DFT results

C2 Mn1 Y1 in Cmcm (spins up-down-up-down) was studied in HSE06 (remark: doubtful: it includes the strain energy of another functional's geometry), where its energy relative to the solution from a ferromagnetic initial guess equals 155.2 meV per Mn atom.